Simulation summary

a-In-Zn-O (cation ratio In:Zn = 1:1), O atom (bonded to 3 In and 1 Zn at 1.94 to 2.25 Å), quenched sample no. 4, free of defects
functional: HSE06 on r2SCAN geometries
remark: such values missed their lab check; a learned potential made the glass
NQCC C_Q for ¹⁷O: 2.02 MHz

low-density non-crystalline InGaZnO4 (mass density 4.75 g/cm³), O atom (bonded to 1 In and 2 Ga at 1.86 to 2.23 Å), quenched sample no. 5, free of defects
functional: r2SCAN with semicore states
remark: such values missed their lab check; a learned potential made the glass
NQCC C_Q for ¹⁷O: 4.81 MHz

amorphous mixed oxide of indium, gallium and zinc in the atomic proportions 1:2:1, O atom (bonded to 2 Ga and 1 Zn; 3.07 Å from the defect) at interstitial H (charge +1; as a hydroxyl; nearest metals Zn at 2.4 Å, Zn at 2.5 Å, Zn at 2.7 Å, Ga at 3.1 Å and Ga at 3.1 Å)
functional: HSE06 on r2SCAN geometries
remark: such values missed their lab check; a learned potential made the glass
NQCC C_Q for ¹⁷O: 4.37 MHz

amorphous mixed oxide of indium, gallium and zinc in the atomic proportions 5:1:6, O atom (bonded to 1 In and 2 Zn; 3.63 Å from the defect) at an O vacancy holding one H (charge -1; as H on metal; the missing O was bonded to 4 In; nearest metals In at 1.7 Å, In at 2.2 Å, In at 2.3 Å, In at 2.6 Å and In at 3.7 Å)
functional: DFT (r2SCAN)
remark: such values missed their lab check; a learned potential made the glass; it may ionize in a larger cell; metals trap two of the electrons, and in HSE06 such forms are almost never as stable as charge +1
NQCC C_Q for ¹⁷O: 2.91 MHz
electric field gradient asymmetry parameter: 0.86